DFT results

Q: What does DFT-r2SCAN give for Gd on the In site in InAlP2 (space group P-4m2)?
A: The closest gadolinium–phosphorus distance, charge state 0 is 2.69 Å and the Δr(Gd) from the lattice site, q = 0 is 0.03 Å.